[MS2] Ca5Bi2O2 (P4/mmm, tetragonal): strong-absorption onset (α = 10 μm⁻¹) = 1.554 eV, reflectivity at 589 nm = 32.34 %, refractive index at 589 nm = 3.329, imaginary refractive index (589 nm) = 0.970, refractive index at 193 nm = 1.214, imaginary refractive index (193 nm) = 1.679
[r²SCAN] ZrVGe (I4/mmm, tetragonal): DOS within ~0.2 eV of E_F = 0.494 states/eV per atom